Computed values

formula & system & method & remark & activation barrier relative to the adsorbed state [eV] & relative energy of the transition state (zero = separated reactants) [eV] & reverse reaction barrier relative to the adsorbed product state [eV] \\
\hline
silanol-terminated SiO$_2$(101) in the α-cristobalite structure, α$_{OH}$ = 4.9 OH/nm² (single silanols only) & reaction O-GaEt2* + H2O + H2O → O-GaEt(OH)* + C2H6 + H2O (co-reactant's ligand exchange; following O-H* + GaEt3 → O-GaEt2* + C2H6; the grafted Ga is bonded to one O and one OH of the surface), 1.63 nm² surface cell & ωB97M-V//r²SCAN+rVV10 & r2SCAN+rVV10 missed its lab check on barriers & 1.27 & -0.13 & 0.89 \\